First-principles data

Calculations on Sr2Ag6ZnIn [#12] with DFT (r2SCAN) yield an optical dielectric constant (real part, 633 nm) of -13 and an ε″(633 nm) of 12.
With DFT (r2SCAN), we obtain for HfTiCoRh [#216] an optical dielectric constant (real part, 633 nm) of 4.9 and an ε″(633 nm) of 19.
Calculations on SrCaPd2As2 [#164] with DFT (r2SCAN) yield an optical dielectric constant (real part, 633 nm) of 5.1 and an ε″(633 nm) of 8.9.
With DFT (r2SCAN), we obtain for Ba2NiPt3Sb4 [#115] an optical dielectric constant (real part, 633 nm) of -2.1 and an ε″(633 nm) of 12.
With DFT (r2SCAN), we obtain for B2 RuAl an optical dielectric constant (real part, 633 nm) of -4.4 and an ε″(633 nm) of 2.6.
With DFT (r2SCAN), we obtain for tetragonal YbC2 an optical dielectric constant (real part, 633 nm) of -1.7 and an ε″(633 nm) of 4.7.
With DFT (r2SCAN), we obtain for AgZnIn3 [P21/m] an optical dielectric constant (real part, 633 nm) of -33 and an ε″(633 nm) of 20.
With DFT (r2SCAN), we obtain for ZrPd5Ga2 [#139] an optical dielectric constant (real part, 633 nm) of 14 and an ε″(633 nm) of 24.
With r²SCAN+rVV10, we obtain for ZrSbS4 [C2/m] an optical dielectric constant (real part, 633 nm) of 11 and an ε″(633 nm) of 5.7.
Calculations on Ca2ZnGa [#38] with DFT (r2SCAN) yield an optical dielectric constant (real part, 633 nm) of -9.2 and an ε″(633 nm) of 12.
Calculations on Cu6AmO8Cl [#225] with r²SCAN+U yield an optical dielectric constant (real part, 633 nm) of 7.0 and an ε″(633 nm) of 3.2.
With DFT (r2SCAN), we obtain for Ti4AuAlN2 [#187] an optical dielectric constant (real part, 633 nm) of 1.5 and an ε″(633 nm) of 18.
With DFT (r2SCAN), we obtain for MnRu [#221] an optical dielectric constant (real part, 633 nm) of 2.0 and an ε″(633 nm) of 25.
Calculations on La8AsP3Se4 [#166] with r²SCAN+rVV10 yield an optical dielectric constant (real part, 633 nm) of 4.8 and an ε″(633 nm) of 0.97.
Calculations on Y4PtIn3 [P4/mmm] with DFT (r2SCAN) yield an optical dielectric constant (real part, 633 nm) of 0.72 and an ε″(633 nm) of 18.
With DFT (r2SCAN), we obtain for La3B2N3 [P2/m] an optical dielectric constant (real part, 633 nm) of 4.7 and an ε″(633 nm) of 6.6.
With DFT (r2SCAN), we obtain for Ca2Ni3IrGa4 [#115] an optical dielectric constant (real part, 633 nm) of -11 and an ε″(633 nm) of 17.
Calculations on Pd8Ge2Sb [C2/m] with DFT (r2SCAN) yield an optical dielectric constant (real part, 633 nm) of -4.0 and an ε″(633 nm) of 17.
With DFT (r2SCAN), we obtain for Y3Rh2Sn3 [Cmcm] an optical dielectric constant (real part, 633 nm) of 3.7 and an ε″(633 nm) of 13.
With DFT (r2SCAN), we obtain for RhIrGe2 [#11] an optical dielectric constant (real part, 633 nm) of 8.6 and an ε″(633 nm) of 16.
Calculations on SrLaCu2Sb2 [#164] with r²SCAN+rVV10 yield an optical dielectric constant (real part, 633 nm) of 10 and an ε″(633 nm) of 17.
Calculations on Ti5WC5 [C2/m] with DFT (r2SCAN) yield an optical dielectric constant (real part, 633 nm) of -0.48 and an ε″(633 nm) of 18.
With DFT (r2SCAN), we obtain for HfMnZn4 [#216] an optical dielectric constant (real part, 633 nm) of -4.9 and an ε″(633 nm) of 19.
Calculations on CaYRhGe2 [C2/m] with DFT (r2SCAN) yield an optical dielectric constant (real part, 633 nm) of 5.3 and an ε″(633 nm) of 17.